Relaxed structures from a DFT study of Zn on Al's site in InAl3P4 (P-43m)

They can include metastable forms and reference structures, such as a clean host or a free molecule. Learned potentials proposed many of the starting structures, and made any amorphous part.

A periodic cell (Al17In6P24Zn, charge -1), relaxed in r2SCAN with forces of up to 0.20 eV/Å left:
48
Lattice="-5.5794 -5.5794 5.5794 -5.5794 5.5794 5.5794 -5.5794 0 -11.1589" pbc="T T T"
P -7.035 -1.448 -9.701
Al -8.365 0.002 -8.337
P -9.707 -1.466 -7.023
P -7.039 1.462 -7.048
Al -8.375 -2.822 -5.566
In -5.615 0.008 -5.596
Al -8.365 2.758 -5.593
P -9.702 -4.117 -4.112
P -12.617 -1.464 -4.111
P -7.041 -1.461 -4.118
P -9.709 1.448 -4.118
Zn -11.162 -2.795 -2.795
Al -5.589 -2.788 -2.786
Al -8.379 -0.01 -2.766
Al -2.792 0.007 -2.79
Al -11.16 2.785 -2.789
P -7.043 -4.125 -1.455
P -9.702 -1.467 -1.469
P -4.126 -1.453 -1.454
P -12.611 1.447 -1.461
P -7.03 1.465 -1.456
P -9.706 4.132 -1.458
Al -8.383 -2.766 -0.013
In -16.708 0.009 0.015
In -11.14 -0.021 -0.02
In -5.583 0.004 0.008
Al -8.375 2.796 -0.004
P -9.705 -4.129 1.443
P -12.614 -1.464 1.442
P -7.038 -1.458 1.466
P -9.71 1.464 1.457
P -4.117 1.452 1.457
P -7.035 4.126 1.455
Al -11.158 -2.789 2.774
Al -5.586 -2.791 2.806
Al -13.955 0.004 2.76
Al -8.371 0.011 2.79
Al -5.571 2.791 2.786
P -7.041 -4.129 4.137
P -9.705 -1.457 4.114
P -7.03 1.464 4.121
P -4.12 4.119 4.119
Al -8.36 -2.765 5.592
In -11.157 0.006 5.574
In -5.601 -0.019 5.597
Al -8.364 2.796 5.582
P -9.71 1.466 7.037
Al -8.362 -0.01 8.347

A periodic cell (Al17In6P24Zn, charge +1, atomic moments summing to 1.1 μB), relaxed in r2SCAN:
48
Lattice="-5.5794 -5.5794 5.5794 -5.5794 5.5794 5.5794 -5.5794 0 -11.1589" pbc="T T T"
P -7.106 1.484 -7.037
P -9.728 4.142 -7.007
Al -8.346 -2.786 -5.599
In -5.551 0.033 -5.612
Al -8.408 2.797 -5.556
In -11.158 -0.04 -5.548
P -7.028 -1.433 -4.152
P -9.652 -4.096 -4.115
P -9.729 1.447 -4.111
Zn -11.169 -2.824 -2.798
Al -8.355 0.007 -2.806
Al -2.798 -0.005 -2.79
Al -11.168 2.8 -2.789
Al -5.584 2.787 -2.792
P -7.019 -4.122 -1.458
P -9.654 -1.469 -1.468
P -4.13 -1.46 -1.464
P -12.607 1.45 -1.465
P -7.04 1.46 -1.46
P -9.7 4.135 -1.472
Al -8.343 -2.801 0.002
In -11.175 -0.04 -0.033
In -5.591 -0.003 -0.007
In -0.041 0.031 0.03
Al -8.372 2.795 -0.008
P -9.7 1.441 1.44
P -9.7 -4.109 1.453
P -12.618 -1.46 1.451
P -7.036 -1.45 1.458
P -1.474 -1.44 1.474
P -4.161 1.458 1.462
P -7.043 4.122 1.464
Al -5.595 -2.793 2.794
Al -13.925 0.004 2.792
Al -8.379 -0.017 2.792
Al -2.829 0.006 2.788
Al -11.161 2.793 2.77
Al -5.602 2.792 2.814
P -7.057 -4.109 4.133
P -9.719 -1.455 4.123
P -4.136 -1.464 4.131
P -7.057 1.438 4.149
Al -8.414 -2.8 5.582
In -11.162 -0.003 5.585
Al -8.383 2.797 5.592
P -9.717 1.464 7.043
P -7.108 -1.465 7.054
Al -8.403 0.011 8.388

A periodic cell (Al17In6P24Zn, atomic moments summing to 0.5 μB), relaxed in r2SCAN with forces of up to 0.17 eV/Å left:
48
Lattice="-5.5794 -5.5794 5.5794 -5.5794 5.5794 5.5794 -5.5794 0 -11.1589" pbc="T T T"
Al -8.379 -0.013 -8.347
P -7.055 1.463 -7.061
P -9.715 -1.469 -7.021
In -11.144 -5.57 -5.554
Al -8.37 -2.805 -5.564
In -11.164 -0.024 -5.55
In -5.597 0.01 -5.607
Al -8.37 2.77 -5.594
P -9.687 -4.115 -4.098
P -12.637 -1.449 -4.092
P -7.036 -1.448 -4.124
P -9.708 1.46 -4.122
Zn -11.161 -2.802 -2.792
Al -5.591 -2.79 -2.795
Al -8.358 0.014 -2.783
Al -2.792 -0.003 -2.79
Al -11.16 2.79 -2.789
P -7.036 -4.133 -1.464
P -4.129 -1.457 -1.461
P -15.282 -1.449 -1.453
P -9.681 -1.449 -1.486
P -12.615 1.462 -1.456
P -7.024 1.475 -1.458
P -9.701 4.129 -1.459
Al -8.37 -2.787 -0.025
In -11.159 -0.025 -0.033
In -5.582 0.002 0.004
Al -8.37 2.794 -0.001
P -9.697 -4.124 1.439
P -12.606 -1.47 1.441
P -7.041 -1.459 1.454
P -1.46 -1.451 1.459
P -4.126 1.447 1.464
P -9.706 1.453 1.455
P -7.032 4.124 1.461
Al -11.146 -2.793 2.778
Al -5.596 -2.794 2.802
Al -13.941 -0.014 2.767
Al -8.37 -0.009 2.79
Al -5.572 2.791 2.795
P -7.046 -4.124 4.142
P -9.7 -1.459 4.126
P -7.036 1.454 4.125
Al -8.371 -2.785 5.605
In -11.16 0 5.575
Al -8.371 2.793 5.581
P -9.718 1.474 7.037
Al -8.382 0.013 8.363

A periodic cell (Al35In12P48Zn, charge -1), relaxed in r2SCAN:
96
Lattice="5.5794 11.1589 5.5794 5.5794 5.5794 -11.1589 -5.5794 11.1589 -5.5794" pbc="T T T"
Al 0.001 13.956 -13.948
Al 2.783 22.296 -13.927
P 1.453 15.289 -12.613
P 4.113 18.193 -12.622
In 0.006 11.163 -11.161
Al -2.788 13.944 -11.155
Al 2.784 13.949 -11.166
In -0.03 16.76 -11.183
Al 2.78 19.547 -11.171
In 5.573 22.324 -11.159
Al 2.8 8.387 -11.145
In 5.552 11.14 -11.143
P 4.114 9.697 -9.704
P 1.459 12.618 -9.701
P -1.452 15.278 -9.703
P 4.128 15.277 -9.708
P 1.458 18.189 -9.712
P 7.039 18.185 -9.696
P 4.131 20.859 -9.701
P 7.037 23.77 -9.698
Al 0.01 8.362 -8.371
Zn 5.579 8.366 -8.374
Al 2.797 11.136 -8.392
Al 0 13.943 -8.377
Al 5.581 13.934 -8.371
Al 2.783 16.729 -8.379
Al 0 19.522 -8.382
Al 5.58 19.526 -8.369
Al 2.789 22.311 -8.371
Al 2.797 5.576 -8.341
P 4.104 7.039 -7.047
P 1.457 9.696 -7.033
P 7.046 9.695 -7.038
P -1.452 12.613 -7.049
P 4.119 12.604 -7.042
P 1.455 15.276 -7.036
P 7.031 15.276 -7.033
P 4.119 18.186 -7.045
P 9.698 18.19 -7.03
P 1.452 20.857 -7.034
P 7.03 20.857 -7.038
P 4.121 23.773 -7.041
In 0.005 5.583 -5.576
Al 2.797 8.339 -5.59
In 5.606 11.14 -5.602
In -5.552 11.179 -5.56
In -0.001 11.155 -5.587
Al -2.796 13.916 -5.568
Al 2.792 13.935 -5.586
Al 8.375 13.95 -5.571
In -0.005 16.735 -5.58
In 5.585 16.743 -5.575
Al 2.793 19.522 -5.583
P 1.459 7.029 -4.109
P -1.445 9.691 -4.128
P 4.127 9.698 -4.137
P -4.107 12.614 -4.116
P 1.459 12.609 -4.121
P 7.036 12.615 -4.119
P -1.455 15.277 -4.128
P 4.124 15.275 -4.129
P 9.708 15.29 -4.126
P 1.461 18.19 -4.125
P 7.045 18.188 -4.118
P 4.13 20.855 -4.13
Al 0 2.782 -2.777
Al 2.785 5.56 -2.784
Al -0.001 8.358 -2.788
Al 2.792 11.14 -2.798
Al -2.797 11.157 -2.816
Al -0.006 13.942 -2.791
Al 5.579 13.94 -2.789
Al 2.79 16.727 -2.791
Al 0.006 19.525 -2.788
Al 2.795 22.306 -2.789
P -1.462 7.037 -1.462
P 4.12 7.034 -1.464
P 1.453 9.697 -1.453
P 4.112 12.612 -1.463
P 1.452 15.278 -1.453
P -1.458 18.203 -1.463
P 4.119 18.192 -1.462
P 1.457 20.855 -1.458
P 1.454 4.115 -1.443
P 7.023 15.268 -1.449
Al 2.785 8.355 0.003
In -0.006 11.165 -0.007
In 5.578 11.163 -0.002
Al 2.787 13.943 0.005
Al 2.79 19.524 0.001
P 4.127 9.696 1.45
P 1.459 7.021 1.458
P 7.038 12.61 1.461
P 4.129 15.276 1.454
Al 2.797 11.148 2.797
Al 2.791 16.73 2.792

A periodic cell (Al35In12P48Zn, charge +1, atomic moments summing to 1.1 μB), relaxed in r2SCAN:
96
Lattice="5.5794 11.1589 5.5794 5.5794 5.5794 -11.1589 -5.5794 11.1589 -5.5794" pbc="T T T"
Al 2.786 11.158 -13.947
Al -0.005 13.953 -13.948
Al 2.793 22.305 -13.943
P 1.45 15.286 -12.609
Al 2.786 8.393 -11.159
In -0.003 11.174 -11.163
Al 2.788 13.949 -11.164
In -0.022 16.768 -11.179
Al 2.796 19.531 -11.159
In 5.581 22.324 -11.156
In 5.587 5.618 -11.135
In 5.56 11.151 -11.143
P 4.108 9.687 -9.694
P 1.453 12.625 -9.7
P -1.462 15.278 -9.702
P 4.13 15.277 -9.707
P 1.46 18.183 -9.701
P 7.038 18.195 -9.697
P 4.132 20.859 -9.698
Al 2.783 5.59 -8.365
Zn 5.565 8.373 -8.386
Al -2.79 11.164 -8.369
Al 2.789 11.156 -8.388
Al 5.581 13.945 -8.372
Al -0.001 13.954 -8.371
Al 2.795 16.733 -8.369
Al 0.005 19.524 -8.373
Al 5.58 19.53 -8.367
Al 2.789 22.312 -8.371
P 4.105 7.037 -7.038
P 1.456 9.697 -7.044
P 7.064 9.677 -7.037
P -1.454 12.613 -7.038
P 4.126 12.609 -7.04
P 1.455 15.279 -7.036
P 7.034 15.283 -7.031
P 4.119 18.199 -7.037
P 9.701 18.198 -7.031
P 1.453 20.86 -7.035
P 7.025 20.865 -7.037
P 4.111 23.783 -7.037
In -0.007 5.585 -5.576
Al -2.787 8.375 -5.576
Al 2.789 8.364 -5.588
In 5.585 11.134 -5.612
In 0.005 11.164 -5.583
Al -2.787 13.946 -5.577
Al 2.789 13.946 -5.584
Al 8.364 13.946 -5.583
In 0.002 16.743 -5.579
In 5.576 16.748 -5.583
Al 2.787 19.532 -5.579
P 1.455 7.031 -4.12
P -1.444 9.7 -4.126
P 4.13 9.694 -4.129
P -4.095 12.623 -4.106
P 1.465 12.609 -4.125
P 7.033 12.604 -4.127
P -1.447 15.274 -4.121
P 4.124 15.281 -4.132
P 9.703 15.289 -4.126
P 1.46 18.192 -4.122
P 7.034 18.203 -4.123
P 4.123 20.869 -4.13
Al 0.001 2.792 -2.79
Al 2.789 5.581 -2.789
Al 0.002 8.368 -2.788
Al 2.791 11.15 -2.793
Al -2.785 11.163 -2.794
Al 0.009 13.946 -2.787
Al 5.567 13.944 -2.797
Al 2.788 16.734 -2.789
Al 0.005 19.531 -2.788
Al 5.568 19.532 -2.79
P -1.456 7.034 -1.457
P 4.124 7.032 -1.459
P 1.46 9.691 -1.452
P -1.448 12.613 -1.456
P 4.117 12.61 -1.461
P 1.458 15.281 -1.45
P 7.02 15.277 -1.461
P -1.451 18.198 -1.455
P 4.117 18.192 -1.458
P 1.449 4.123 -1.443
P 1.454 20.871 -1.445
Al 2.796 8.365 0.001
In 0.008 11.16 -0.002
In 5.576 11.161 -0.005
Al 2.791 13.946 0.001
Al 8.358 13.954 -0.002
P 1.462 7.025 1.462
P 4.127 9.699 1.462
P 7.029 12.61 1.458
P 4.12 15.279 1.458
P 1.461 18.203 1.46
Al 2.789 11.158 2.79

A periodic cell (Al35In12P48Zn, atomic moments summing to 0.6 μB), relaxed in r2SCAN:
96
Lattice="5.5794 11.1589 5.5794 5.5794 5.5794 -11.1589 -5.5794 11.1589 -5.5794" pbc="T T T"
In 0.016 16.762 -16.716
Al -0.001 13.949 -13.948
Al 2.787 22.314 -13.924
P 1.451 15.281 -12.611
In 0.002 11.165 -11.163
Al 2.788 13.95 -11.164
In -0.023 16.76 -11.181
Al 2.785 19.541 -11.17
In 5.574 22.32 -11.156
Al 2.793 8.387 -11.145
In 5.555 11.151 -11.136
P 4.111 9.692 -9.7
P 1.452 12.62 -9.702
P 7.037 12.607 -9.699
P -1.456 15.275 -9.699
P 4.127 15.278 -9.707
P 1.458 18.185 -9.709
P 7.037 18.187 -9.696
P 4.128 20.854 -9.702
P 7.037 23.769 -9.7
Al 2.787 5.573 -8.354
Zn 5.573 8.377 -8.372
Al -2.791 11.157 -8.364
Al 2.794 11.153 -8.392
Al 0 13.95 -8.37
Al 5.582 13.946 -8.37
Al 2.788 16.735 -8.375
Al 8.373 16.733 -8.363
Al 0.005 19.523 -8.38
Al 5.58 19.53 -8.37
Al 2.791 22.311 -8.373
Al 8.368 22.31 -8.366
P 4.107 7.022 -7.053
P 1.458 9.693 -7.042
P 7.055 9.684 -7.047
P -1.459 12.617 -7.034
P 4.125 12.607 -7.043
P 1.453 15.279 -7.033
P 7.034 15.278 -7.03
P 4.12 18.193 -7.042
P 9.698 18.191 -7.029
P 1.453 20.858 -7.036
P 7.029 20.855 -7.036
P 4.116 23.774 -7.038
In -0.001 5.578 -5.577
Al -2.79 8.365 -5.575
Al 2.801 8.351 -5.597
In 5.603 11.142 -5.609
In 0.001 11.159 -5.586
Al -2.8 13.943 -5.559
Al 2.791 13.94 -5.585
Al 8.37 13.949 -5.572
In -0.004 16.743 -5.577
In 5.579 16.744 -5.578
Al 2.791 19.527 -5.582
P 1.459 7.029 -4.121
P -1.442 9.69 -4.128
P 4.132 9.693 -4.14
P -4.107 12.604 -4.113
P 1.461 12.607 -4.125
P 7.034 12.606 -4.126
P -1.452 15.28 -4.118
P 4.122 15.274 -4.132
P 9.707 15.283 -4.128
P 1.462 18.192 -4.123
P 7.038 18.189 -4.122
P 4.125 20.861 -4.126
Al -0.001 2.785 -2.777
Al 2.788 5.574 -2.787
Al 0.004 8.36 -2.787
Al 2.795 11.145 -2.798
Al -2.791 11.157 -2.802
Al 0 13.942 -2.788
Al 5.574 13.937 -2.796
Al 2.789 16.729 -2.79
Al 0.004 19.527 -2.786
Al 5.579 19.522 -2.793
P -1.459 7.032 -1.46
P 4.123 7.036 -1.461
P 1.46 9.693 -1.455
P -1.458 12.61 -1.459
P 4.115 12.61 -1.463
P 1.455 15.275 -1.451
P 7.02 15.264 -1.455
P -1.452 18.204 -1.455
P 4.119 18.189 -1.459
P 1.457 20.856 -1.453
P 1.451 4.121 -1.443
Al 2.791 8.362 0.005
In 0.002 11.162 -0.005
In 5.579 11.162 -0.003
Al 2.789 13.941 0.005
Al 8.366 13.946 0.003
P 4.129 9.699 1.456
P 7.033 12.611 1.462
P 4.126 15.274 1.457

A periodic cell (Al17In6P24Zn, charge +1, net moment 2 μB), relaxed in HSE06:
48
Lattice="-5.5794 -5.5794 5.5794 -5.5794 5.5794 5.5794 -5.5794 0 -11.1589" pbc="T T T"
P -7.13 1.481 -7.037
Al -8.336 -2.783 -5.605
In -5.549 0.036 -5.614
Al -8.42 2.801 -5.551
In -11.159 -0.038 -5.547
P -7.024 -1.433 -4.156
P -9.63 -4.095 -4.112
P -9.735 1.445 -4.108
Zn -11.165 -2.821 -2.794
Al -8.339 0.021 -2.814
Al -2.798 -0.005 -2.788
Al -11.169 2.804 -2.788
Al -5.58 2.783 -2.795
P -7.016 -4.123 -1.463
P -9.624 -1.459 -1.467
P -4.128 -1.463 -1.462
P -12.602 1.446 -1.469
P -7.034 1.464 -1.457
P -9.7 4.135 -1.469
Al -8.331 -2.806 0.007
In -11.175 -0.039 -0.032
In -5.59 -0.005 -0.007
In -0.043 0.037 0.033
Al -8.371 2.794 -0.007
P -9.696 -4.112 1.449
P -12.614 -1.468 1.448
P -9.7 1.436 1.434
P -7.035 -1.447 1.46
P -1.475 -1.441 1.47
P -4.161 1.455 1.464
P -7.045 4.12 1.465
Al -5.6 -2.792 2.795
Al -13.917 -0.005 2.794
Al -8.38 -0.013 2.792
Al -2.838 -0.004 2.785
Al -11.156 2.792 2.768
Al -5.604 2.789 2.814
P -7.059 -4.108 4.135
P -9.724 -1.453 4.119
P -4.144 -1.468 4.138
P -7.057 1.434 4.152
P -4.154 4.146 4.154
Al -8.425 -2.802 5.576
In -11.164 -0.004 5.585
Al -8.385 2.792 5.593
P -9.727 1.465 7.042
P -7.13 -1.463 7.057
Al -8.416 0.023 8.391

A periodic cell (Al17In6P24Zn, net moment 1 μB), relaxed in HSE06 with forces of up to 0.15 eV/Å left:
48
Lattice="-5.5794 -5.5794 5.5794 -5.5794 5.5794 5.5794 -5.5794 0 -11.1589" pbc="T T T"
P -7.07 1.439 -7.049
In -11.156 -5.571 -5.552
Al -8.367 -2.799 -5.56
In -11.159 -0.015 -5.554
In -5.585 0.008 -5.608
Al -8.373 2.776 -5.596
P -9.673 -4.136 -4.105
P -7.028 -1.443 -4.125
P -9.707 1.461 -4.123
Zn -11.165 -2.806 -2.791
Al -8.347 0.026 -2.789
Al -2.792 0.004 -2.79
Al -11.161 2.792 -2.791
P -7.026 -4.135 -1.464
P -4.127 -1.458 -1.467
P -9.66 -1.433 -1.475
P -12.615 1.463 -1.455
P -7.018 1.47 -1.451
P -9.699 4.123 -1.46
Al -8.363 -2.796 -0.02
In -11.162 -0.016 -0.031
In -5.578 -0.004 -0.002
Al -8.363 2.796 -0.001
P -9.701 -4.124 1.442
P -12.601 -1.472 1.438
P -7.041 -1.451 1.45
P -9.697 1.45 1.446
P -1.464 -1.455 1.459
P -4.137 1.445 1.464
P -7.033 4.127 1.466
Al -11.145 -2.791 2.784
Al -5.598 -2.791 2.795
Al -13.931 -0.02 2.774
Al -8.371 -0.007 2.79
Al -2.81 -0.017 2.806
Al -11.165 2.786 2.778
Al -5.58 2.788 2.801
P -7.041 -4.123 4.14
P -9.699 -1.455 4.129
P -4.139 -1.473 4.141
P -7.044 1.451 4.134
Al -8.377 -2.793 5.603
In -11.161 -0.004 5.577
Al -8.378 2.794 5.583
P -9.726 1.469 7.032
P -7.076 -1.43 7.053
Al -8.392 0.024 8.367
P -9.711 -1.445 9.706

A periodic cell (Al17In6P24Zn, charge -1), relaxed in HSE06:
48
Lattice="-5.5794 -5.5794 5.5794 -5.5794 5.5794 5.5794 -5.5794 0 -11.1589" pbc="T T T"
P -7.037 -1.448 -9.699
Al -8.371 0.004 -8.341
P -9.708 -1.466 -7.023
P -7.05 1.445 -7.031
Al -8.375 -2.818 -5.564
In -5.606 0.004 -5.593
Al -8.367 2.762 -5.592
P -9.694 -4.134 -4.126
P -7.037 -1.457 -4.118
P -9.707 1.451 -4.119
Zn -11.163 -2.792 -2.792
Al -5.589 -2.79 -2.789
Al -8.379 -0.008 -2.768
Al -2.792 0.007 -2.788
Al -11.16 2.785 -2.79
P -7.039 -4.129 -1.454
P -4.127 -1.455 -1.455
P -12.613 1.453 -1.459
P -7.031 1.464 -1.455
P -9.702 4.128 -1.459
P -9.688 -1.454 -1.449
Al -8.375 -2.768 -0.006
In -16.712 0.002 0.012
In -11.142 -0.017 -0.02
In -5.582 0.003 0.002
Al -8.374 2.795 -0.002
P -9.703 -4.13 1.446
P -12.611 -1.465 1.444
P -7.032 -1.451 1.465
P -9.711 1.46 1.456
P -4.126 1.452 1.454
P -7.034 4.129 1.455
Al -11.157 -2.79 2.776
Al -5.584 -2.789 2.803
Al -13.952 0.003 2.76
Al -8.371 0.012 2.79
Al -5.576 2.79 2.789
P -7.036 -4.13 4.134
P -9.708 -1.453 4.114
P -7.033 1.461 4.127
P -4.123 4.121 4.117
Al -8.366 -2.77 5.586
In -11.158 0.003 5.574
In -5.596 -0.016 5.596
Al -8.367 2.796 5.585
P -7.053 -1.452 7.026
P -9.712 1.462 7.036
Al -8.361 -0.007 8.349

A periodic cell (Al17In6P24Zn, charge +1, net moment 2 μB), relaxed in DD-RSH-CAM:
48
Lattice="-5.5794 -5.5794 5.5794 -5.5794 5.5794 5.5794 -5.5794 0 -11.1589" pbc="T T T"
P -7.146 1.473 -7.03
Al -8.332 -2.784 -5.609
In -5.549 0.034 -5.612
In -11.16 -0.036 -5.55
Al -8.425 2.8 -5.547
P -7.027 -1.436 -4.153
P -9.614 -4.103 -4.119
P -9.735 1.445 -4.103
Zn -11.165 -2.818 -2.793
Al -8.334 0.026 -2.813
Al -2.798 -0.006 -2.788
Al -11.169 2.806 -2.788
Al -5.579 2.782 -2.797
P -7.019 -4.123 -1.464
P -9.607 -1.45 -1.458
P -4.125 -1.467 -1.465
P -12.602 1.447 -1.473
P -7.033 1.469 -1.457
P -9.697 4.133 -1.471
Al -8.326 -2.805 0.011
In -11.175 -0.036 -0.029
In -5.589 -0.006 -0.009
In -0.042 0.035 0.03
Al -8.371 2.795 -0.007
P -12.614 -1.472 1.449
P -9.696 1.441 1.438
P -9.692 -4.111 1.451
P -7.034 -1.447 1.466
P -1.478 -1.443 1.472
P -4.159 1.456 1.465
P -7.047 4.118 1.468
Al -5.602 -2.793 2.797
Al -13.913 -0.009 2.794
Al -8.38 -0.013 2.792
Al -2.843 -0.008 2.786
Al -11.158 2.791 2.769
Al -5.603 2.789 2.813
P -7.063 -4.107 4.134
P -9.724 -1.454 4.113
P -4.143 -1.473 4.136
P -7.061 1.439 4.148
P -4.151 4.142 4.151
Al -8.43 -2.801 5.572
In -11.165 -0.005 5.585
Al -8.385 2.793 5.593
P -7.147 -1.455 7.048
P -9.729 1.47 7.042
Al -8.421 0.027 8.391

A periodic cell (Al17In6P24Zn, net moment 1 μB), relaxed in DD-RSH-CAM with forces of up to 0.15 eV/Å left:
48
Lattice="-5.5794 -5.5794 5.5794 -5.5794 5.5794 5.5794 -5.5794 0 -11.1589" pbc="T T T"
P -7.048 -1.444 -9.682
Al -8.394 0 -8.333
P -7.091 1.424 -6.994
Al -8.344 -2.783 -5.581
In -5.583 0.005 -5.596
Al -8.393 2.764 -5.576
In -11.178 -5.551 -5.542
P -9.621 -4.118 -4.107
P -7.01 -1.463 -4.127
P -9.724 1.448 -4.116
Zn -11.259 -2.808 -2.802
Al -8.331 0.02 -2.819
Al -2.79 -0.002 -2.785
Al -11.156 2.793 -2.792
P -7.012 -4.144 -1.454
P -4.126 -1.464 -1.462
P -9.597 -1.45 -1.455
P -12.614 1.456 -1.474
P -7.017 1.468 -1.468
P -9.695 4.125 -1.464
P -15.288 -1.438 -1.441
Al -8.328 -2.814 0.009
In -11.186 -0.041 -0.047
In -5.576 0.003 0.002
Al -8.367 2.789 -0.016
P -9.688 -4.131 1.445
P -12.612 -1.481 1.44
P -9.702 1.433 1.426
P -7.027 -1.455 1.467
P -4.13 1.462 1.469
P -7.043 4.124 1.452
Al -11.137 -2.791 2.77
Al -5.592 -2.793 2.813
Al -13.916 -0.019 2.791
Al -8.368 0 2.786
Al -11.159 2.775 2.783
Al -5.591 2.803 2.798
P -7.055 -4.117 4.144
P -9.706 -1.457 4.104
P -4.143 -1.47 4.143
P -7.046 1.469 4.118
Al -8.389 -2.764 5.592
In -11.142 -0.013 5.585
In -5.609 -0.007 5.586
Al -8.371 2.798 5.586
P -7.098 -1.413 7.018
P -9.724 1.48 7.041
Al -8.394 0.02 8.351

A periodic cell (Al17In6P24Zn, charge -1), relaxed in DD-RSH-CAM:
48
Lattice="-5.5794 -5.5794 5.5794 -5.5794 5.5794 5.5794 -5.5794 0 -11.1589" pbc="T T T"
Al -8.377 -0.001 -8.341
P -9.707 -1.472 -7.023
P -7.063 1.437 -7.024
Al -8.369 -2.819 -5.567
In -5.605 0.001 -5.591
Al -8.373 2.762 -5.588
P -9.681 -4.142 -4.133
P -7.039 -1.459 -4.115
P -9.707 1.451 -4.115
Zn -11.163 -2.791 -2.792
Al -5.59 -2.79 -2.787
Al -8.373 -0.004 -2.767
Al -2.792 0.007 -2.788
Al -11.16 2.787 -2.79
P -7.041 -4.128 -1.454
P -4.125 -1.457 -1.458
P -12.613 1.453 -1.463
P -7.03 1.469 -1.454
P -9.699 4.126 -1.461
P -9.673 -1.447 -1.442
Al -8.369 -2.768 -0.002
In -16.712 -0.001 0.009
In -11.141 -0.014 -0.017
In -5.582 0.002 0.001
Al -8.374 2.796 -0.001
P -9.7 -4.129 1.447
P -12.611 -1.469 1.444
P -7.032 -1.45 1.471
P -1.461 -1.449 1.462
P -9.709 1.465 1.459
P -4.125 1.453 1.455
P -7.037 4.128 1.457
Al -11.156 -2.791 2.775
Al -5.586 -2.79 2.805
Al -13.946 -0.002 2.761
Al -8.371 0.014 2.79
Al -5.576 2.79 2.788
P -7.04 -4.129 4.133
P -9.708 -1.453 4.108
P -7.035 1.465 4.124
P -4.121 4.117 4.113
Al -8.372 -2.77 5.582
In -11.158 0.002 5.574
In -5.597 -0.013 5.593
Al -8.367 2.797 5.585
P -7.068 -1.444 7.019
P -9.713 1.467 7.036
Al -8.367 -0.003 8.348
